DFT results

cassiterite (SnO2), biaxially strained by +1.5% in the (001) plane, cell otherwise fixed by PBE → electron band mass 0.15 m_0; vs measured: unstrained SnO2 (P42/mnm): electron mass = 0.3 m_e (density-of-states)
InCu7O4 (C2/m), under biaxial strain of -1% in the (001) plane by PBEsol → V/N 13.8 Å3/atom